Q: What does PET-OMAD-S (machine-learned potential) give for Ti3Mo (Cmcm, no. 63) (remark: without LO-TO splitting)?
A: The highest zone-center phonon is 253 cm-1.

Q: What does hybrid DFT (HSE06) give for Mg6GaSn (P4/mmm, no. 123) (remark: without LO-TO splitting)?
A: The highest zone-center phonon is 256 cm-1.